Calculated properties

Ge3Si (P3m1) (+3.6% shear strain between [1-100] and [0001]) was studied in GFN1-xTB (tight binding) (remark: without LO-TO splitting), where its top zone-centre optical mode equals 328 cm-1. Hf$_3$Nb$_5$N$_8$ (No. 25) was studied in PET-OMat-S (machine-learned potential) (remark: without LO-TO splitting), where its top zone-centre optical mode equals 640 cm-1. ordered In$_{0.5}$Ga$_{0.25}$Al$_{0.25}$Sb (No. 42) (biaxially strained by +0.75% in the (001) plane) was studied in MACE-MPA-0+D3(BJ) (machine-learned potential), where its V/N equals 31.7 Å³/atom. NbWGe$_2$Si$_2$ (No. 38) was studied in DFT-PBE, where its electronic density of states near the Fermi level (within about 0.2 eV) equals 0.277 states/eV per atom.